Simulation summary

wurtzite ZnO with Sc on 12.5% of the cation sites and compensating vacancies on 6.25% of the cation sites (stress-free, one quasi-random Zn39Sc6O48 cell, single domain) was studied in PBEsol (remark: not checked against measurements), where its piezoelectric tensor component e$_{33}$ equals 1.52 C/m², its piezoelectric tensor component e$_{31}$ equals -0.43 C/m², its piezoelectric tensor component e$_{15}$ equals -0.34 C/m² and its e$_{31}$,f equals -1.34 C/m². the polar Pca2₁ phase of Hf$_{0.5}$Zr$_{0.5}$O$_2$ with 9.38 cat.% Sc and 9.38 cat.% P (stress-free, one quasi-random Hf13Zr13Sc3P3O64 cell, single domain, axis 1 the long one and 3 along the polarization as counted from fluorite) was studied in r²SCAN (remark: not checked against measurements), where its piezoelectric tensor component e$_{33}$ equals -0.21 C/m², its piezoelectric tensor component e$_{31}$ equals -1.12 C/m², its piezoelectric tensor component e$_{32}$ equals -1.09 C/m², its piezoelectric tensor component e$_{15}$ equals -0.05 C/m² and its piezoelectric tensor component e$_{24}$ equals 0.78 C/m². the polar Pca2₁ phase of ZrO$_2$ with 3.12 cat.% Si and 3.12 cat.% Sn (stress-free, one quasi-random Zr30SiSnO64 cell, single domain, axis 1 the long one and 3 along the polarization as counted from fluorite) was studied in r2SCAN+rVV10 (remark: not checked against measurements), where its piezoelectric tensor component e$_{33}$ equals -2.15 C/m², its piezoelectric tensor component e$_{31}$ equals -2.48 C/m², its piezoelectric tensor component e$_{32}$ equals -2.29 C/m², its piezoelectric tensor component e$_{15}$ equals -0.42 C/m² and its piezoelectric tensor component e$_{24}$ equals 0.92 C/m². Within r2SCAN+rVV10, the polar Pca2₁ phase of HfO$_2$ with 3.12 cat.% Sc and 3.12 cat.% V (stress-free, one quasi-random Hf30ScVO64 cell, single domain, axis 1 the long one and 3 along the polarization as counted from fluorite) (remark: not checked against measurements) is found to have a piezoelectric tensor component e$_{33}$ of -1.56 C/m², a piezoelectric tensor component e$_{31}$ of -2.35 C/m², a piezoelectric tensor component e$_{32}$ of -1.78 C/m², a piezoelectric tensor component e$_{15}$ of -0.39 C/m² and a piezoelectric tensor component e$_{24}$ of 0.60 C/m². yttrium- and gadolinium-doped Pca2_1 ZrO$_2$ with the two dopants on 3.12% and 3.12% of the cation sites respectively and 1.56% of the O sites vacant for charge compensation (stress-free, one quasi-random Zr30YGdO63 cell, single domain, axis 1 the long one and 3 along the polarization as counted from fluorite) was studied in r²SCAN (remark: not checked against measurements), where its piezoelectric tensor component e$_{33}$ equals -1.38 C/m², its piezoelectric tensor component e$_{31}$ equals -1.58 C/m², its piezoelectric tensor component e$_{32}$ equals -1.80 C/m², its piezoelectric tensor component e$_{15}$ equals -0.24 C/m² and its piezoelectric tensor component e$_{24}$ equals 0.69 C/m².